compound, symmetry, functional, remark, ΔHf [eV atom⁻¹]
cubic intermetallic Mg3Cu3Bi4, P-43m, DFT-LDA, doubtful: it includes the strain energy of another functional's geometry, 0.2